Q: What does DFT (PBEsol) give for NiCu (001) (space group C2/m) (8.5-Å-thick slab)?
A: The work function is 4.7 eV.

Q: What does DFT (PBEsol) give for a (101)-oriented film of Ti<sub>3</sub>MoCo<sub>2</sub> (~9 Å thick ({310} of the parent cubic lattice))?
A: The work function is 4.2 eV.

Q: What does BEEF-vdW give for a (110) film of Ta5Mo4Co (about 9 Å thick, with Ru for the outermost Co) (remark: doubtful)?
A: The work function is 4.8 eV.

Task: estimate the r2SCAN meta-GGA result for a neutral vacancy on the selenium sublattice (site 1 of 5) in a sheet of Zr<sub>4</sub>SnSe<sub>10</sub> (periodic cell with 30 atoms) (remark: doubtful).
Answer: work function 5.1 eV

Q: What does DFT (PBEsol) give for Ca<sub>5</sub>PdAg<sub>4</sub> (110) (space group P4/mmm) (7.6-Å-thick slab)?
A: The work function is 3.0 eV.

Q: What does WC give for MgZr<sub>2</sub>Rh (110) (space group P4mm) (4.6-Å-thick slab)?
A: The work function is 3.3 eV.

Q: What does HSE06 hybrid DFT give for the (100) surface of MnIr2Ni6 (space group P-1) (8.6 Å film) (remark: not the ground state)?
A: The work function is 4.6 eV.

Q: What does r2SCAN meta-GGA give for the (110) surface of Nb2Rh3Zn (space group P4/mmm) (8.1 Å film)?
A: The work function is 4.5 eV.